crystal & system & functional & remark & ¹⁷O NMR quadrupolar coupling parameter C_Q [MHz] \\
\hline
amorphous InGaZnO4 of low density (5.24 g/cm³) & O atom (bonded to 1 In and 2 Zn; 2.68 Å from the defect) at an O vacancy holding two H (charge 0; as two H on metals; the missing O was bonded to 1 In, 1 Ga and 1 Zn; nearest metals Ga at 1.7 Å, Zn at 1.8 Å, In at 2.7 Å, Zn at 2.8 Å and In at 3.5 Å) & LAK on r2SCAN geometries & such values missed their lab check; a learned potential made the glass & 4.54 \\